Simulation summary

formula & symmetry & method & remark & heat of formation [eV/atom] & experiment \\
\hline
Cs2TiF6 & Fm-3m & PET-MAD-S 1.6 (machine-learned potential) & - & -3.6 & - \\
LaIn₃Bi₂ & C2/c & PET-OMat-S (machine-learned potential) & - & -0.3 & - \\
Al₂In₂BN₂As₃ & Pm & TM & doubtful: it includes the strain energy of another functional's geometry & -0.1 & - \\
Pt₆Ga₈Si & R3̄ & r²SCAN & - & -0.6 & - \\
SrPdGa₄ & Cmcm & PET-OMat-S (machine-learned potential) & - & -0.5 & - \\
B₃N₂P & I4̄m2 & r²SCAN & - & -0.6 & - \\
SrBeSbH & P3m1 & MS-PBEl & doubtful: it includes the strain energy of another functional's geometry & -0.6 & - \\
Ba₂Pt₂Au₂BiAsSb₂ & Pm & LDA & doubtful: it includes the strain energy of another functional's geometry & -0.7 & - \\
scheelite-type CaMoO4 & I41/a & mBEEF & - & -2.8 & formation enthalpy -2.6626 eV/atom (single crystal, 298 K) \\
Ga₆Sn & P4/nbm & PBEsol & - & 0.0 & - \\
LiCrBr₄ & P2/m & r²SCAN & doubtful: it includes the strain energy of another functional's geometry & -1.4 & - \\
TiNbCAs & P3̄m1 & PET-MAD-S 1.6 (machine-learned potential) & - & -0.9 & - \\